First-principles data

compound	symmetry	theory	formation energy from the elements [eV atom⁻¹]
cubic MgMoO6Se	P213	r2SCAN+U	-1.87
monoclinic Ag3Bi2NaO6	C2/c	r²SCAN	-0.87